compound  space group  system  theory  remark  activation barrier for the jump [eV]
ruthenium (Ru)  P6$_{3}$/mmc, no. 194  jump of one solute Zn atom into a neighboring Ru vacancy, jump vector (1, 1, 0) in fractional coordinates, jump length 2.7 Å  RPBE  not checked against measurements  0.80
molybdenum (Mo)  Im-3m, no. 229  jump of one solute Zr atom into a neighboring Mo vacancy, jump vector (0.5, 0.5, 0.5) in fractional coordinates, jump length 2.73 Å  RPBE  not checked against measurements  0.76
niobium (Nb)  Im-3m, no. 229  jump of one solute Rh atom into a neighboring Nb vacancy, jump vector (0.5, 0.5, 0.5) in fractional coordinates, jump length 2.86 Å  DFT (PBEsol)  not checked against measurements  1.29
Ag  Fm-3m  jump of one solute Mo atom into a neighboring Ag vacancy, 2.9 Å jump with fractional vector 0, 0.5, 0.5  r2SCAN meta-GGA  not checked against measurements; sensitive to the k-points; not relaxed in its magnetic state  0.70
copper (Cu)  Fm-3m, no. 225  jump of one solute Sb atom into a neighboring Cu vacancy, jump vector (0, 0.5, 0.5) in fractional coordinates, jump length 2.53 Å  DFT (PBEsol)  not checked against measurements  0.47
AlIr  Pm-3m, no. 221  jump of one host Al atom into a neighboring Al vacancy, jump vector (1, 0, 0) in fractional coordinates, jump length 2.99 Å  r2SCAN meta-GGA  not checked against measurements  2.46